When the recoil ejection of O from the surface of aminated m-HfO$_{2}$(001) surface, with 3.8 nm⁻² bridging NH$_{2}$ and 3.8 nm⁻² bridging OH (outward normal impulse on the oxygen atom, bound to the surface via 2 hafnium neighbors and recessed 1.25 Å from the highest atom, recoil energy 11.03 eV, one trajectory in a 1.06 nm² cell at 0 K) is calculated with r2SCAN molecular dynamics, the rise of the O (at 55.24 fs) is 3.56 Å and the rise of the O (at 67.24 fs) is 4.03 Å. We ran harmonic transition-state theory on RPBE//rev-vdW-DF2 on Rh(CH$_{2}$CHCH$_{2}$)(CO)$_{2}$* → Rh(CO)$_{2}$* + CH$_{2}$CHCH$_{2}$* on C$_{2}$H$_{5}$-precovered (4.0 nm⁻²) Al/Rh-terminated RhAl(110) (surface cell area 1.01 nm²) (remark: DFT didn't follow the whole path; may be too fast, as any rise to the separated fragments isn't counted) and found that its log10 of the reaction probability per collision from the gas (300 °C, if the layer doesn't block it) is -21.8. We ran rev-vdW-DF2 on the band of the O-H stretch of hydrogen-bonded OH bonded to Si (one mode per cell) at the reacting site before the step O-HfCl3* + glycol → O-HfCl2(OCH2CH2OH)* + HCl (earlier: HfCl4 binds at O-H and loses Cl as HCl) on α-cristobalite SiO2(101) with 4.9 single silanols per nm² (1.6 nm² cell) (remark: such values missed their lab check in r2SCAN+rVV10) and found that its harmonic wavenumber is 3487 cm-1. When N incorporated on the O sublattice neighboring Sb incorporated on the Sn sublattice in rutile SnO$_{2}$ (P4$_{2}$/mnm, No. 136) (charge +1, spin 1/2, about Cs symmetry, nucleus: N with 1 Sb at 2.07 Å and 2 Sn at 2.14 Å, part of the defect and with the most spin) is calculated with DFT-HSE06, the isotropic ¹⁴N hyperfine coupling a is 31.8 MHz, the axial ¹⁴N hyperfine coupling b (A∥ = a + 2b) is 41.6 MHz, the quadrupole coupling eQVzz/h of ¹⁴N is 3.99 MHz, the field-gradient asymmetry η is 0.45, the net spin on the atom (in its Voronoi cell) is 0.933 electrons and the net s spin on the atom (in its PAW sphere) is 0.023 electrons. We ran rev-vdW-DF2 on the reaction CH2CHCHN(CH2)CH2* → CH2NCH2* + CH2CHCH* on Si-terminated NiSi2(111) precovered with 7.8 O per nm² (1.15 nm² cell) (remark: the layer has a lower arrangement that the search missed; the surface itself rearranges; counts from the reactant's rearranged layer; the search may have missed a lower arrangement of the layer; may include a further rebuilding of the surface) and found that its C-N distance in the transition state (breaking bond) is 1.89 Å, its magnitude of the transition state's imaginary frequency (rigid slab) is 379 cm-1, its net Bader charge on the adsorbate in the transition state is -2.29 e and its zero-point correction to the forward barrier is -0.16 eV. When the aqueous cleavage of the Si-N bond of SiF3-NHBH2 (a cluster model of SiBN) by F⁻ (3 further explicit waters, etchant at 1 mol/L, associative path) is calculated with DLPNO-CCSD(T)/CBS//B3LYP-D4 plus ωB97M-V/SMD solvation (remark: this method missed its lab check; the change with temperature is unreliable; ωB97M-V's Si-N barriers are far below those from measured etch rates), the log10 of the Eyring rate per bond in s⁻¹ (80 °C, 1 mol/L of etchant) is -0.7. When hydrolysis of the Si–Si bond in the SiGe cluster model SiF$_{3}$-Si(GeH$_{3}$)$_{3}$ in aqueous solution (model with 3 extra explicit waters, reacting associatively in pure water) is calculated with ωB97M-V/SMD//B3LYP-D4 (remark: this method missed its lab check), the Gibbs energy barrier at 25 °C (largest rise from the reactants or any minimum reached first) is 78.0 kJ/mol and the log10 of the Eyring rate per bond in s⁻¹ (25 °C, in pure water) is -0.9. We ran DFT-r2SCAN on cation-codoped polar orthorhombic HfO$_{2}$ containing Ca (3.12% of cation sites) and Mo (3.12% of cation sites) (σ = 0, one Hf$_{30}$CaMoO$_{64}$ SQS supercell, coherent polarization reversal with polar/spacer layer exchange) (remark: the same calculation in r2SCAN+rVV10 missed its lab check; another path to the same state is lower; real films switch at far lower fields) and found that its intrinsic coercive field from the path's steepest slope (forward) is 17.6 MV/cm and its intrinsic coercive field from the path's steepest slope (backward) is 12.6 MV/cm. We ran optB88-vdW//rev-vdW-DF2 on the reaction SiF3N(CH3)2* → N(CH3)2* + SiF3* on Si-terminated HfSi(210) (axes b < c < a) (remark: the same calculation in rev-vdW-DF2 missed its lab check; DFT didn't follow the whole path) and found that its activation barrier from the adsorbed reactant is 0.45 eV and its energy of the transition state relative to the gas-phase reactant is -0.56 eV. When Mn incorporated on the Si sublattice in zinc-blende SiGe (F-43m, No. 216) (an ordered alloy, charge 0, spin 3/2, about C3v symmetry, nucleus: Si with 4 Ge at 2.40 Å, 7.84 Å from the atom with the most spin, mean of 6 alike) is calculated with DD-PBE0 on HSE06 geometries (remark: may be spin-contaminated; sensitive to the k-mesh; the isotropic part lacks core polarization), the isotropic ²⁹Si hyperfine coupling a is 0.76 MHz and the axial ²⁹Si hyperfine coupling b (A∥ = a + 2b) is 0.50 MHz. We ran rev-vdW-DF2 on gaseous Ti2(C7H17N2O)2(OiPr)6 (C7H17N2O has SMILES CN(C)CC([O-])CN(C)C) (from the crystal with space group C2/c, 4 formula units per primitive cell, hypothetical packing copied from the Zr analogue, an ordered model of a disordered crystal) and found that its dipole moment is 1.93 D, its mean Ti-O bond length is 1.980 Å, its mean Ti-N bond length is 3.140 Å and its mean bridged Ti-Ti distance is 2.993 Å. When the ligand transfer Cl* + Hacac → acac* + HCl, which hands acac to a top Ga atom (originally bonded to 3 N and 2 Cl) on GaN(0001) with 0.75 ML Cl (relative to top-layer Ga) (1.05 nm² surface cell) is calculated with RPBE//r2SCAN+rVV10 (remark: r2SCAN+rVV10 missed its lab check on barriers; a higher saddle may lie on the way; other bonds change too; the polar slab has an unscreened field), the activation barrier (from the adsorbed state) is 2.67 eV, the transition-state energy (relative to the separated reactants) is 2.89 eV and the reverse barrier (from the adsorbed products) is 0.29 eV. We ran optB88-vdW//rev-vdW-DF2 on the reaction Mo(CH3NCH2)(N(CH3)2)* → Mo(N(CH3)2)* + CH3NCH2* on Si-terminated Mo5Si3(110) (remark: this method puts whole depositions too far uphill) and found that its reaction energy (each species adsorbed separately) is -0.23 eV. When AlN in the flat-layer P6_3/mmc-type hexagonal structure (planarity imposed), with Ca on 16.7% and Hf on 16.7% of cation sites (pinned to the wurtzite polymorph's (0001) surface mesh, biaxial in-plane strain of -1%, cation disorder from a single Al$_{32}$Ca$_{8}$Hf$_{8}$N$_{48}$ SQS) is calculated with DFT-PBEsol (remark: not checked against measurements), the lattice constant a is 3.270 Å and the lattice constant c is 4.659 Å. We ran DFT-r2SCAN on a Zn atom (bonded to 4 O; 2.75 Å from the defect) at an O vacancy with one H 3.5 Å away (charge -1; as H on metal; the missing O was bonded to 1 In and 2 Ga; the metals nearest to the vacant site are In at 1.5 Å, Ga at 1.7 Å, In at 2.6 Å, Ga at 2.9 Å and Ga at 3.2 Å) in amorphous InGaZnO_x (In/Ga/Zn molar ratio 1/2/1) (remark: not checked against measurements; a learned potential made the glass; metals trap two of the electrons, and in HSE06 such forms are almost never as stable as charge +1; without the cell's charged background, about 0.2 eV higher per unit of positive charge; with the core hole its sign may differ) and found that its initial-state Zn 1s binding-energy shift (relative to its element's mean in the defect-free film) is -0.04 eV and its initial-state Zn 1s binding-energy shift (relative to the same atom without the defect) is -0.06 eV. We ran rev-vdW-DF2//r2SCAN+rVV10 on RuCp2 adsorbed on AlN(0001), with OH on three in four of the top Al atoms and H2O on the rest (molecular adsorbate, areal density 1.00 nm⁻²) (remark: not checked against measurements; the slab has an unscreened polarization field; the surface is metastable, as it has a lower form; a bond of the surface opens) and found that its adsorption energy (negative if bound) is -0.46 eV.